Computed values

Within PBE, ordered Ge₀.₅Si₂Sn₀.₅C₂ (space group Imm2) (+1% biaxial strain in the (001) plane) is found to have a maximum first-shell Si–neighbour separation r_max of 1.964 Å and a perpendicular strain ε⊥ along the (001) normal of -0.673 %.
Within r2SCAN, TiTa₃Si₈ (space group C222) (+1.2% uniaxial strain along [010]) is found to have a maximum first-shell Si–neighbour separation r_max of 3.241 Å and an average transverse strain of -0.403 %.
SiO₂ (silica) (space group Pna2₁) (-2.25% uniaxial strain along [001]) was studied in PBE, where its maximum first-shell Si–neighbour separation r_max equals 1.627 Å and its average transverse strain equals 0.059 %.
TiSi (titanium monosilicide) (space group Cmmm) (-3.6% uniaxial strain along [001]) was studied in PBEsol, where its maximum first-shell Si–neighbour separation r_max equals 2.784 Å and its average transverse strain equals 1.500 %.
Within PBE, ordered Ge₀.₇₅Si₀.₂₅O₂ (space group P2) (+1.5% uniaxial strain along [100]) is found to have a maximum first-shell Si–neighbour separation r_max of 1.866 Å and an average transverse strain of -0.371 %.
Within PBE, TiPdSi2 (space group Pmc21) (-2% biaxial strain in the (010) plane) is found to have a maximum first-shell Si–neighbour separation r_max of 3.017 Å and a perpendicular strain ε⊥ along the (010) normal of 2.932 %.
Within PBEsol, SnSi4C2Ge3 (space group Cm) (+1% uniaxial strain along [001]) is found to have a maximum first-shell Si–neighbour separation r_max of 2.078 Å and an average transverse strain of -0.166 %.
CuInSiO4 (space group I212121) was studied in r2SCAN, where its maximum first-shell Si–neighbour separation r_max equals 1.645 Å.
Within PBEsol, Ni₄YLuSi₄ (space group C2/m) (+1.5% biaxial strain in the (001) plane) is found to have a maximum first-shell Si–neighbour separation r_max of 2.407 Å and a perpendicular strain ε⊥ along the (001) normal of -1.081 %.
Ni₂PdCoSi₈ (space group Cm) (at 6 GPa) was studied in r2SCAN, where its maximum first-shell Si–neighbour separation r_max equals 2.912 Å and its volumetric change equals -3.298 %.
Within PBE, Ni₃CoSi₈ (space group R3̄m) (+1.12% shear strain between [1-100] and [11-20]) (remark: doubtful: the result may have an error that comes from the set-up or the analysis) is found to have a maximum first-shell Si–neighbour separation r_max of 2.700 Å.
sillimanite (Al₂SiO₅) (space group Pnma) (+1% uniaxial strain along [001]) was studied in PBEsol, where its maximum first-shell Si–neighbour separation r_max equals 1.656 Å and its average transverse strain equals -0.260 %.
Within PBE, MoW₂Ge₃Si₃ (space group Cm) (+0.75% biaxial strain in the (001) plane) is found to have a maximum first-shell Si–neighbour separation r_max of 2.778 Å and a perpendicular strain ε⊥ along the (001) normal of -0.273 %.
Within PBEsol, ordered Sn₀.₄Si₀.₆ (space group Imm2) is found to have a maximum first-shell Si–neighbour separation r_max of 2.599 Å.
Within r2SCAN, ordered Mo₀.₇₅W₀.₂₅Si₂ (space group Immm) (+1.5% biaxial strain in the (010) plane) is found to have a maximum first-shell Si–neighbour separation r_max of 2.661 Å and a perpendicular strain ε⊥ along the (010) normal of -0.482 %.
TiGeSi (space group P2) (at 8 GPa) was studied in PBE, where its maximum first-shell Si–neighbour separation r_max equals 3.232 Å and its volumetric change equals -5.529 %.